DFT results

With r2SCAN+rVV10, we obtain for the cesium hafnium nitride CsHf₄N₅ (P2₁/m, #11) a D_calc of 8.45 g/cm³, a cohesive energy E_c of 6.90 eV/atom and a total DOS at the Fermi energy of 0.17 per eV per atom.
With r2SCAN meta-GGA, we obtain for an isolated Cu solute atom in zirconium digermanide (ZrGe₂) (Fddd, #70) a solution energy of Cu relative to its pure element of 1.25 eV, a ΔH_sol(Cu) at saturation of 1.70 eV, a ΔV per Cu atom of 0.3 Å^3 and a change in heat of solution ΔH_sol on going from the elemental reference to saturation of 0.45 eV.
With r2SCAN meta-GGA, we obtain for the (101̄0) surface of barium strontium copper antimonide Ba₃Sr₃CuSb₂ (P6̄2m, #189) a surface energy γ of 0.4 J/m2.
With HSE06+D3, we obtain for AgAlSi₂As₄ (I4̄, #82) an atomic volume of 21 A^3/atom.